DFT results

Task: estimate the HSE06 result for m-phase ZrO₂ (P21/c), uncompensated V_O site fraction 4.69% (variable-cell relaxation to zero stress, Zr₃₂O₆₁ supercell) (remark: not checked against measurements).
Answer: minimum pseudocubic lattice parameter 5.146 Å, pseudocubic lattice parameter bpc, with apc ≤ bpc ≤ cpc 5.196 Å and longest pseudocubic lattice parameter 5.310 Å

Q: What does CCSD(T)//ωB97X-D3(BJ) give for the gas-phase dipolar dissociation e⁻ + In(NCO) → In⁺ + NCO⁻ + e⁻ (remark: not checked against measurements)?
A: The thermochemical threshold Eth(0 K) is 6.37 eV.

Q: What does ωB97M-V//r2SCAN+rVV10 give for SiHMe3 adsorbed on Ge(100)-(2×1), with one Cl on each dimer atom (coverage 0.78 per nm², intact) (remark: not checked against measurements)?
A: The adsorption energy E_ads (negative = exothermic) is -0.29 eV.

Q: What does PBEsol ΔSCF on r2SCAN geometries give for an Al atom (bonded to 6 O at 1.87 to 2.09 Å; bonded to the added O; 3.3 Å into the amorphous Al2O3 from the electrode's outer plane) at interstitial O (3.5 Å into the amorphous Al2O3 from the electrode's outer plane) in a stack of Mo(110)/a-Al₂O₃/Mo(110) MIM structure with 6.2 added oxygen atoms per nm² (remark: atoms' shifts narrowly missed their lab check; one small model of the interface; the stack has a lower, rebuilt form; includes a wider rearrangement of the stack; the oxide's binding energies are probably too high)?
A: The Al 2p core-level binding energy referenced to EF and calibrated against one experimental peak is 75.16 eV.

Task: estimate the PBEsol on HSE06 geometries result for substitutional cadmium (Cd_Si) in Si-I (charge 0, spin 1, about C3v symmetry, nucleus: Si with 4 Si at 2.36 Å, 5.84 Å from the atom with the most spin, mean of 6 alike) (remark: the ground state is unsure).
Answer: N↑ − N↓ in the atom's Voronoi cell 0.016 electrons

Task: estimate the BEEF-vdW + harmonic transition-state theory on rescaled rev-vdW-DF2 geometries and vibrations result for boron diffusion from below toward the Ru(0001) surface (θ_B = 1.7 nm⁻², IS: lowest subsurface minimum at depth ≤ 2.15 Å, FS: lowest on-surface minimum) (remark: not checked against measurements).
Answer: decimal logarithm of the rate constant k in reciprocal seconds at 200 °C 0.9, decimal logarithm of the rate constant k in reciprocal seconds at 300 °C 3.0 and decimal logarithm of the rate constant k in reciprocal seconds at 400 °C 4.4

Q: What does harmonic transition-state theory on r2SCAN+rVV10//rev-vdW-DF2 give for the reaction Al(C2H5)2(Cp)* → Al(C2H5)2* + (Cp)* on Al-terminated Al3Ta(110) (remark: the same calculation in rev-vdW-DF2 missed its lab check on barriers)?
A: The log10 of the forward rate constant in s⁻¹ at 200 °C is 10.8, the log10 of the forward rate constant in s⁻¹ at 300 °C is 11.2, the log10 of the forward rate constant in s⁻¹ at 400 °C is 11.4, the log10 of the reverse rate coefficient in s⁻¹ per surface site at 300 °C, for unit coverages of the reacting species is 4.2 and the log10 γ at 300 °C, γ = reaction probability per gas-surface collision is -0.1.

Task: estimate the LAK on r2SCAN geometries result for a Ga atom (bonded to 4 O at 1.78 to 1.88 Å) in amorphous form of Ga₂O₃ (defect-free, melt-quenched sample 2) (remark: such values missed their lab check; a learned potential made the glass).
Answer: C_Q(⁷¹Ga) 22.4 MHz